Crystal & Symmetry & System & Functional & Remark & Result \\
\hline
amorphous Ga-Zn-O with Ga:Zn = 1:2 & - & O atom (bonded to 3 Ga; 2.96 Å from the defect) at an O vacancy with one H 3.8 Å away (charge -1; as H on metal; the missing O was bonded to 2 Ga and 1 Zn; the metals nearest to the vacant site are Zn at 1.7 Å, Ga at 1.8 Å, Zn at 2.1 Å, Zn at 2.4 Å and Zn at 2.8 Å) & LAK on r²SCAN geometries & such values missed their lab check; a learned potential made the glass; metals trap two of the electrons, and in HSE06 such forms are almost never as stable as charge +1 & ¹⁷O QCC (C_Q) 5.66 MHz \\
cubic BN & F-43m & B_{i} center, charge 0, C2v symmetry, local vibrational mode: the highest of 3, mainly a stretch of N-B & HSE06 at r²SCAN's lattice & - & harmonic wavenumber 1810 cm-1 \\
pseudomorphic Nb overlayer on clean cubic TaN(100) & - & - & r²SCAN+rVV10 & this method missed its lab check on wetting; includes a change of the substrate itself; a soft, vacancy-free slab, unlike the real crystal & ΔE per atom for adding monolayer 3 from unstrained bulk metal -0.04 eV \\
gas-phase dissociative electron attachment e⁻ + CrO2(OH)(OiPr) → CrO(OH)(OiPr)⁻ + O & - & - & PBE0-D3(BJ)//ωB97X-D3(BJ) & not checked against measurements; the double hybrid and the other functionals disagree & thermodynamic threshold (T = 0 K) 2.45 eV \\
parallel-plate capacitor of wurtzite-type AlN(0001) with both Pt(111) plates grounded & - & 8 cation planes thick, fcc Pt strained to fit the film, abrupt single-domain model, with 1/3 N added for each outermost cation at its top interface, polarized away from the top interface & RPBE on r²SCAN+rVV10 geometries & not checked against measurements; an electrode reconstructed; an electrode reconstructed in the reference capacitor; includes any change in the interface's reconstruction & nitridation energy of the stoichiometric interface (relative to N2 at 0 K, uncorrected) 1.40 eV per N added \\
the reaction N2H4* → NH2NH* + H* on Ru(0001) precovered with 1.3 dmpd per nm² & - & 1.59 nm² cell, dmpd: 2,4-dimethylpentadienyl & harmonic transition-state theory on optB88-vdW//rev-vdW-DF2 & the same calculation in rev-vdW-DF2 missed its lab check on clean surfaces' barriers & lg(k_fwd/s⁻¹) at 200 °C 6.7; lg(k_fwd/s⁻¹) at 300 °C 7.9; lg(k_fwd/s⁻¹) at 400 °C 8.7; log10 of the reverse rate constant in s⁻¹ at 300 °C, per site at unit coverages 1.5 \\
α-cristobalite SiO2(101) surface with 4.9 single silanol groups per nm² & - & band of the O-H stretch of weakly hydrogen-bonded OH bonded to Si (the lower in wavenumber of 2 such; 4 modes per cell) at the reacting site after the step O-MoOCl3* + NH3 → O-MoOCl2(NH2)* + HCl (earlier: MoOCl4 binds at O-H and loses Cl as HCl), simulation cell of 1.6 nm² & r²SCAN+rVV10 & such values missed their lab check in r2SCAN+rVV10; the product may have lower forms & ω_harm (lowest mode of the band) 3665 cm-1; highest harmonic frequency in the band 3733 cm-1; harmonic IR band position for out-of-plane polarization 3670 cm-1; IR frequency in the harmonic approximation, with the E-field along the surface 3703 cm-1 \\
amorphous mixed oxide of indium, gallium and zinc in the atomic proportions 10:1:1 & - & In atom (bonded to 4 O; to 5 O without the defect; 3.63 Å from the defect) at an O vacancy (charge +2; the missing O was bonded to 2 In and 1 Zn; nearest metals Zn at 1.7 Å, In at 2.5 Å, In at 2.6 Å, In at 3.4 Å and In at 3.5 Å) & LAK on r²SCAN geometries & such values missed their lab check, which had only other elements; a learned potential made the glass & ¹¹⁵In NMR quadrupolar coupling parameter C_Q -284 MHz \\
amorphous InGaZnO4 generated with a cooling rate of 3 K/ps & - & H atom (neighbours Zn at 1.87 Å (which has 3 O), In at 1.94 Å (5 O); nearest O at 2.64 and 2.66 Å) at an O vacancy holding one H (charge +1; as H on metal; the missing O was bonded to 2 In and 2 Zn; nearest metals Zn at 1.9 Å, In at 2.0 Å, Zn at 2.3 Å, In at 2.4 Å and Ga at 3.4 Å) & HSE06 on r²SCAN geometries & such values missed their lab check, which had only other elements; a learned potential made the glass & nuclear quadrupole coupling constant C_Q of ²H 0.050 MHz; quadrupole asymmetry parameter η 0.17 \\
baddeleyite-type HfO2 & - & Ti_{Hf}–Li_{i} pair, total spin moment of 0 μB in the +1 charge state and 1 μB in the 0 charge state & r2SCAN meta-GGA & this method missed its lab check & E(+/0) - E_VBM 2.92 eV; donor ionization energy (+/0) 1.67 eV \\
β-Ga2O3 & - & Ge_{Ga}–N_{O} pair, charge +1, spin 1/2, on the Ga site with 4 O at a mean 1.84 Å and the O site with 3 Ga at a mean 1.87 Å, about C1 symmetry, nucleus: Ga with 4 O at 1.83 to 1.86 Å, 3.42 Å from the atom with the most spin & HSE06 hybrid DFT & the isotropic part lacks core polarization & isotropic hf interaction constant a of ⁶⁹Ga -7.35 MHz; axial hyperfine coupling constant b of ⁶⁹Ga (with A∥ = a + 2b) 0.39 MHz \\
H_O (one H on an O site) in amorphous In-W-Zn oxide with In:W:Zn = 3:1:2 & - & - & HSE06 hybrid DFT & a learned potential made the glass; not checked against measurements & site-to-site standard deviation of the minimum single-hop barrier from metal-bound H to a hydroxyl, q = +1 0.22 eV; standard deviation of the easiest single hop's barrier height over sites, for H hopping from metal to metal in charge state +1 0.39 eV \\
*CH3OH → *CH3O + *H on CO*-precovered Mo(110), 12.5 CO* nm⁻² & - & A = 1.12 nm² & harmonic transition-state theory on optB88-vdW//rev-vdW-DF2 & the same calculation in rev-vdW-DF2 missed its lab check on clean surfaces' barriers; any barrier to entering the layer is left out & log10(sr) at 300 °C, with sr the reactive sticking coefficient without blocking by the layer -5.9 \\
Si-terminated TaSi2(10-12) with subsurface interstitial O & - & least strongly bound atom of the O adlayer (9.8 nm⁻², 10 per cell), lowest-energy site at a depth of up to 2.15 Å, other adatoms remaining on the surface & rev-vdW-DF2 & - & height of the oxygen atom over the uppermost atoms of the pristine surface -0.90 Å; distance from the oxygen atom to its nearest silicon neighbor 1.65 Å; distance from the oxygen atom to its nearest tantalum neighbor 2.11 Å; d(O–O) to the nearest other atom of the adlayer 2.57 Å; atoms-in-molecules (AIM) charge of oxygen -1.45 e \\
H/Si(100)-(2×1) at 1 ML coverage (one H on each dimerized Si) & - & band of the skeletal bend at CH bonded to two C and Ru (mixed with the antisymmetric Ru-C stretch of CH bonded to two C and Ru; the lower in wavenumber of 2 such; one mode per cell) at the reacting site after the step Si-H* + Ru(EtCp)(dmpd) → Si-Ru(EtCp)* + Hdmpd (dmpd = 2,4-dimethylpentadienyl), simulation cell of 1.2 nm² & rev-vdW-DF2 & not checked against measurements; the product may have lower forms & per-cell infrared absorption intensity for light polarized normal to the surface 1.0 km/mol \\
carbon in place of oxygen plus added hydrogen close to where amorphous Al2O3 meets the (001) surface of bixbyite-phase In2O3 & - & distance from interface 1 into the amorphous Al2O3: 0.4 Å & HSE06 hybrid DFT & one site in one model; the defect moves or rebonds away from this site & net spin magnetic moment in charge state +4 1 μ_B; largest Hirshfeld-projected spin on any one atom, an C atom, charge state +4 0.55 μ_B \\